Calculated properties

We ran r2SCAN+rVV10 on UO2(OH)2 in Cmce and found that its U-projected mean phonon frequency is 146 cm⁻¹, its O-projected mean phonon frequency is 422 cm⁻¹ and its H-projected mean phonon frequency is 1655 cm⁻¹.

We ran r2SCAN+rVV10 on GeSe in R-3m and found that its Ge-projected mean phonon frequency is 141 cm⁻¹ and its Se-projected mean phonon frequency is 136 cm⁻¹.

We ran r2SCAN+U on Ba3 Mn1 O9 Sb2 in C2/c, monoclinic and found that its Ba-projected mean phonon frequency is 93 cm⁻¹, its Mn-projected mean phonon frequency is 202 cm⁻¹, its Sb-projected mean phonon frequency is 241 cm⁻¹ and its O-projected mean phonon frequency is 386 cm⁻¹.

We ran r2SCAN+U on Cr1 O6 Sn1 Zr1 in P4_2nm, tetragonal and found that its Cr-projected mean phonon frequency is 321 cm⁻¹, its Zr-projected mean phonon frequency is 199 cm⁻¹, its Sn-projected mean phonon frequency is 201 cm⁻¹ and its O-projected mean phonon frequency is 438 cm⁻¹.

When Ba3Ca2Si2N6 in C2/c is calculated with r2SCAN, the Ba-projected mean phonon frequency is 100 cm⁻¹, the Ca-projected mean phonon frequency is 216 cm⁻¹, the Si-projected mean phonon frequency is 492 cm⁻¹ and the N-projected mean phonon frequency is 466 cm⁻¹.

When F6 Mn2 V1 in P4_2/mnm, tetragonal is calculated with r2SCAN+U, the Mn-projected mean phonon frequency is 201 cm⁻¹, the V-projected mean phonon frequency is 259 cm⁻¹ and the F-projected mean phonon frequency is 274 cm⁻¹.

We ran r2SCAN+rVV10 on Lu2 Mg1 Se4 in Fd-3m, cubic and found that its Lu-projected mean phonon frequency is 101 cm⁻¹, its Mg-projected mean phonon frequency is 235 cm⁻¹ and its Se-projected mean phonon frequency is 144 cm⁻¹.

When Ag1 Cu1 Ge1 Hg1 S4 in I-4, tetragonal is calculated with r2SCAN, the DOS-weighted average phonon frequency ωav is 182 cm⁻¹, the equivalent Debye temperature for the first phonon frequency moment is 349 K, the largest phonon band gap is 43 cm⁻¹, the phonon zero-point energy EZP is 33.8 meV/atom and the specific heat at constant volume at 298 K is 0.320 kJ/(kg K).

When B4 Ba1 O12 Ti3 in C2, monoclinic is calculated with r2SCAN+U, the Ba-projected mean phonon frequency is 116 cm⁻¹, the Ti-projected mean phonon frequency is 288 cm⁻¹, the B-projected mean phonon frequency is 879 cm⁻¹ and the O-projected mean phonon frequency is 488 cm⁻¹.

When Mg14 Ni1 O16 Sr1 in P4/mmm, tetragonal is calculated with r2SCAN+U, the Sr-projected mean phonon frequency is 216 cm⁻¹, the Mg-projected mean phonon frequency is 324 cm⁻¹, the Ni-projected mean phonon frequency is 221 cm⁻¹ and the O-projected mean phonon frequency is 418 cm⁻¹.

We ran r2SCAN+U on Ca1 Ni1 O7 P2 in P-1, triclinic and found that its Ca-projected mean phonon frequency is 210 cm⁻¹, its Ni-projected mean phonon frequency is 202 cm⁻¹, its P-projected mean phonon frequency is 643 cm⁻¹ and its O-projected mean phonon frequency is 526 cm⁻¹.

We ran r2SCAN on Li5ReO6 in C2/m and found that its Li-projected mean phonon frequency is 361 cm⁻¹, its Re-projected mean phonon frequency is 197 cm⁻¹ and its O-projected mean phonon frequency is 459 cm⁻¹.

We ran r2SCAN+U on KV(HPO3)2 in Cmc21 and found that its K-projected mean phonon frequency is 107 cm⁻¹, its V-projected mean phonon frequency is 299 cm⁻¹, its H-projected mean phonon frequency is 1488 cm⁻¹, its P-projected mean phonon frequency is 586 cm⁻¹ and its O-projected mean phonon frequency is 477 cm⁻¹.

When Mn2CrTaO6 in R3 is calculated with r2SCAN+U, the Mn-projected mean phonon frequency is 186 cm⁻¹, the Cr-projected mean phonon frequency is 310 cm⁻¹, the Ta-projected mean phonon frequency is 173 cm⁻¹ and the O-projected mean phonon frequency is 438 cm⁻¹.

When Pr1 Rb1 Se2 in R-3m, rhombohedral is calculated with r2SCAN+rVV10, the Rb-projected mean phonon frequency is 80 cm⁻¹, the Pr-projected mean phonon frequency is 106 cm⁻¹ and the Se-projected mean phonon frequency is 125 cm⁻¹.

When scandium(III) telluride (Sc2Te3) in P2_1/m, monoclinic is calculated with r2SCAN+rVV10, the Sc-projected mean phonon frequency is 188 cm⁻¹ and the Te-projected mean phonon frequency is 101 cm⁻¹.

When Mo1 W3 in Fm-3m, cubic is calculated with r2SCAN, the W-projected mean phonon frequency is 159 cm⁻¹ and the Mo-projected mean phonon frequency is 219 cm⁻¹.

We ran r2SCAN on zincblende gallium nitride and found that its Ga-projected mean phonon frequency is 243 cm⁻¹ and its N-projected mean phonon frequency is 601 cm⁻¹.

We ran r2SCAN on KZnB3O6 in P-1 and found that its K-projected mean phonon frequency is 130 cm⁻¹, its Zn-projected mean phonon frequency is 189 cm⁻¹, its B-projected mean phonon frequency is 898 cm⁻¹ and its O-projected mean phonon frequency is 545 cm⁻¹.

When Ba1 Sb1 in P-62m, hexagonal is calculated with r2SCAN+rVV10, the Ba-projected mean phonon frequency is 82 cm⁻¹ and the Sb-projected mean phonon frequency is 92 cm⁻¹.

When Ca1 F6 Nb1 in P-1, triclinic is calculated with r2SCAN, the Ca-projected mean phonon frequency is 237 cm⁻¹, the Nb-projected mean phonon frequency is 256 cm⁻¹ and the F-projected mean phonon frequency is 238 cm⁻¹.

We ran r2SCAN on columbite-type magnesium metavanadate and found that its Mg-projected mean phonon frequency is 291 cm⁻¹, its V-projected mean phonon frequency is 357 cm⁻¹ and its O-projected mean phonon frequency is 463 cm⁻¹.

We ran r2SCAN on Ba(OH)Cl in Pnma and found that its Ba-projected mean phonon frequency is 89 cm⁻¹, its O-projected mean phonon frequency is 305 cm⁻¹, its H-projected mean phonon frequency is 1623 cm⁻¹ and its Cl-projected mean phonon frequency is 139 cm⁻¹.

When SrHo2S4 in Pnma is calculated with r2SCAN, the Sr-projected mean phonon frequency is 108 cm⁻¹, the Ho-projected mean phonon frequency is 108 cm⁻¹ and the S-projected mean phonon frequency is 228 cm⁻¹.

When Ca2Sb2O7 in Fd-3m is calculated with r2SCAN, the Ca-projected mean phonon frequency is 214 cm⁻¹, the Sb-projected mean phonon frequency is 249 cm⁻¹ and the O-projected mean phonon frequency is 453 cm⁻¹.

We ran r2SCAN on N2 Sr1 Ti1 in P4/nmm, tetragonal and found that its Sr-projected mean phonon frequency is 131 cm⁻¹, its Ti-projected mean phonon frequency is 344 cm⁻¹ and its N-projected mean phonon frequency is 461 cm⁻¹.

We ran r2SCAN+rVV10 on Cu1 In1 Mg2 Se4 in Cm, monoclinic and found that its Cu-projected mean phonon frequency is 106 cm⁻¹, its Mg-projected mean phonon frequency is 254 cm⁻¹, its In-projected mean phonon frequency is 120 cm⁻¹ and its Se-projected mean phonon frequency is 143 cm⁻¹.

When La3TiSb5 in P63/mcm is calculated with r2SCAN+rVV10, the La-projected mean phonon frequency is 102 cm⁻¹, the Ti-projected mean phonon frequency is 186 cm⁻¹ and the Sb-projected mean phonon frequency is 109 cm⁻¹.

We ran r2SCAN+U on La2 Ni1 O6 Sn1 in P2_1/c, monoclinic and found that its La-projected mean phonon frequency is 131 cm⁻¹, its Ni-projected mean phonon frequency is 215 cm⁻¹, its Sn-projected mean phonon frequency is 221 cm⁻¹ and its O-projected mean phonon frequency is 391 cm⁻¹.

When Mg1 Ni2 O4 in I4_1/amd, tetragonal is calculated with r2SCAN+U, the DOS-weighted average phonon frequency ωav is 402 cm⁻¹, the equivalent Debye temperature for the first phonon frequency moment is 770 K, the largest phonon band gap is 0 cm⁻¹, the phonon zero-point energy EZP is 74.7 meV/atom and the specific heat at constant volume at 298 K is 0.617 kJ/(kg K).

When NaC3H2O3N3·H2O in P-1 is calculated with r2SCAN+rVV10, the Na-projected mean phonon frequency is 193 cm⁻¹, the C-projected mean phonon frequency is 991 cm⁻¹, the O-projected mean phonon frequency is 475 cm⁻¹, the N-projected mean phonon frequency is 745 cm⁻¹ and the H-projected mean phonon frequency is 1711 cm⁻¹.

We ran r2SCAN on orthorhombic perovskite potassium cadmium fluoride and found that its K-projected mean phonon frequency is 121 cm⁻¹, its Cd-projected mean phonon frequency is 144 cm⁻¹ and its F-projected mean phonon frequency is 227 cm⁻¹.